First-principles data

decomposition of chemisorbed or physisorbed CH$_{2}$CCHCCH$_{2}$ to surface-bound CH$_{2}$CCHCCH and H on Ni/Si-terminated NiSi(111) | rev-vdW-DF2 (remark: this method missed its lab check; the surface itself rearranges) | transition-state energy relative to the adsorbed reactant: 1.27 eV
amorphous In-Zn-O with In:Zn = 2:1, O atom (bonded to 4 In; 2.18 Å from the defect) at interstitial H (charge -1; as a hydroxyl; nearest metals Zn at 2.3 Å, Zn at 2.5 Å, In at 2.7 Å, In at 2.9 Å and In at 2.9 Å) | r²SCAN (remark: not checked against measurements; a learned potential made the glass; it may ionize in a larger cell; metals trap two of the electrons, and in HSE06 such forms are almost never as stable as charge +1; includes a lasting rearrangement of the glass; without the cell's charged background, about 0.2 eV higher per unit of positive charge; with the core hole its sign may differ) | O 1s BE shift (initial state only) vs. mean O BE of the defect-free film: 0.06 eV | O 1s BE shift (initial state only, same atom, defective minus pristine): -0.04 eV
the gas-phase dissociative electron attachment e⁻ + Me2NNH2 → (CH3)2NNH⁻ + H, parent molecule: 1,1-dimethylhydrazine | B2GP-PLYP-D3(BJ)//ωB97X-D3(BJ) (remark: not checked against measurements) | thermochemical threshold at 0 K: 3.36 eV
tetragonal (P42/nmc) phase of Hf$_{0.5}$Zr$_{0.5}$O$_{2}$ doped with Ca on 6.25% of cation sites, with 3.12% of the O sites vacant for charge compensation, Hf$_{15}$Zr$_{15}$Ca$_{2}$O$_{62}$ SQS supercell, one configuration, matched to the polar phase's (111) plane at +2% biaxial strain, own lowest-energy orientation | r²SCAN (remark: not checked against measurements; the tetragonal cell is distorted, and is tetragonal only on average) | ⟨ε$_{∞}$⟩: 4.73
hydrogenated silicon nitride glass (SiN:H, H atomic fraction 20%) represented by Si$_{44}$N$_{62}$H$_{26}$, reaction Si-N + HF → Si-F + H-N of one molecule with one Si-N bond, single typical site: bond length 1.76 Å, Si under attack with 4 N neighbors, departing N with 3 Si neighbors and angles to the bond of 120° and 122° | r2SCAN+rVV10 (remark: not checked against measurements; the glass is a bond-switching model) | encounter complex energy relative to the infinitely separated molecule and glass: -0.41 eV
dissociation of adsorbed CH$_{3}$NC(CH$_{3}$)N into adsorbed CH$_{3}$CNCH$_{3}$ and adsorbed N on the Ru/Si-terminated (110) surface of CsCl-type RuSi | harmonic transition-state theory on r2SCAN+rVV10//rev-vdW-DF2 (remark: the same calculation in rev-vdW-DF2 missed its lab check on barriers) | log10 of the rate constant of the forward reaction in s⁻¹ at 200 °C: 5.3 | log10 of the rate constant of the forward reaction in s⁻¹ at 300 °C: 6.5 | log10 of the rate constant of the forward reaction in s⁻¹ at 400 °C: 7.3 | log10(k$_{rev}$/s⁻¹) at 300 °C, per site at unit coverages: 8.5
hydroxylated α-Al$_{2}$O$_{3}$(0001) surface (15.3 bridging OH nm⁻²), reaction Ru(dmbd)(CO)3 → Ru(dmbd)(CO)2* + CO (neutral ligand's displacement; dmbd = 2,3-dimethylbutadiene), periodic surface cell, 1.37 nm² | transition-state theory on ωB97M-V//r2SCAN+rVV10 (remark: not checked against measurements) | log10 of the rate coefficient in s⁻¹ for crossing the barrier out of the adsorbed state at 100 °C: -6.9 | log10 of the rate coefficient in s⁻¹ for crossing the barrier out of the adsorbed state at 200 °C: -2.4 | log10 of the rate coefficient in s⁻¹ for crossing the barrier out of the adsorbed state at 300 °C: 0.4 | log10 of the rate coefficient in s⁻¹ for crossing the barrier out of the adsorbed state at 400 °C: 2.5
m-hafnium(IV) oxide, Ru dopant on a Hf site, total spin moment of 1 μB in the -3 charge state and 0 μB in the -4 charge state, with a metastable structure in the -3 charge state | DD-r2SCAN (remark: one charge is never the lowest (negative U); a lower electronic state was found; such values missed their lab check) | vertical optical ionization energy, electron to the conduction band, initial charge state -4: 3.01 eV
scission of the Si–N bond in a corner SiH-NH moiety of the Si$_{4}$(NH)$_{6}$ cage, a molecular model of silicon nitride with H substituents at the remaining corners, by aqueous OH⁻, 3 extra explicit H2O, [etchant] = 1 M, associative pathway | r2SCAN-D4/SMD//B3LYP-D4 (remark: this method missed its lab check) | ΔG$_{RC}$ relative to isolated reactants (T = 25 °C): 21.7 kJ mol⁻¹ | first transition-state free energy referenced to the reactants at infinite separation (silicon–oxygen bond formation, 25 °C): 42.3 kJ mol⁻¹ | ΔG(separated reactants → intermediate adduct) at 25 °C: 13.9 kJ mol⁻¹ | free energy of the second transition state (Si–N bond breaking and hydrogen transfer) with respect to the isolated reactants at 25 °C: 19.0 kJ mol⁻¹ | relative free energy of the product complex (PC) at 25 °C, with the sum of the isolated reactants set to zero: -106.5 kJ mol⁻¹
β-Si$_{3}$N$_{4}$(0001) (NH$_{2}$: 6.0 nm⁻², NH: 6.0 nm⁻²), band of the Mo-N stretch of N bonded to Mo and Si (mixed with the Si-N stretch of N bonded to Mo and Si; one mode per cell) at the reacting site after the step N-MoCl4* + NH3 → N-MoCl3(NH2)* + HCl (earlier: MoCl5 binds at N-H and loses Cl as HCl; one surface proton had also moved), supercell cross-section 1.5 nm² | r2SCAN+rVV10 (remark: the product may have lower forms) | mean bond length ⟨r⟩ of the stretching bonds: 1.750 Å | longitudinal interatomic force constant (Cartesian IFC) of the bond: 36.7 eV/Å² | portion of the band attributable to the stated motion: 52 %
Al [Fm-3m], Sn on Al's site next to a vacancy of Al, in the lowest form on its migration path | GGA-PBEsol (remark: this method missed its lab check) | lowest principal value of the force dipole tensor (positive when it dilates the crystal): 1.2 eV | second-largest principal component of the elastic dipole tensor (positive if the defect expands the lattice): 3.2 eV | largest eigenvalue of the defect force-dipole tensor (positive when the defect expands the lattice): 3.3 eV
short-circuited W(110)/Hf$_{0.5}$Zr$_{0.5}$O$_{2}$(001)/W(110) capacitor with a polar Pca2_1 film, 8 cation planes thick, ordered alloy, bcc W strained to fit the film, abrupt single-domain model, polarization counted from cubic fluorite, with Ti in place of all the outermost cations at its top interface, polarized away from the top interface | RPBE on r2SCAN+rVV10 geometries (remark: not checked against measurements) | change in conduction band offset at the top electrode relative to the stoichiometric interface: 0.18 eV